Compound; System; Functional; Remark; Thermochemical reaction threshold ΔE(0 K) [eV]
the gas-phase dissociative electron attachment e⁻ + F2 → F⁻ + F; parent molecule: fluorine; PBE0-D3(BJ)//ωB97X-D3(BJ); not checked against measurements; -1.78
reaction Ga(O)H(g) + e⁻ → GaH⁺(g) + O(g) + 2e⁻; -; CCSD(T)//ωB97X-D3(BJ); not checked against measurements; 12.91
the gas-phase ion-pair formation e⁻ + tBuNH2 → tBu⁺ + NH2⁻ + e⁻; parent molecule: tert-butylamine; ωB97M-V//ωB97X-D3(BJ); not checked against measurements; 9.54
the gas-phase dissociative electron attachment e⁻ + RuMe(CO)2 → RuMe(CO)⁻ + CO; -; CCSD(T)//ωB97X-D3(BJ); "not checked against measurements; a ground state's spin is unsure"; 0.35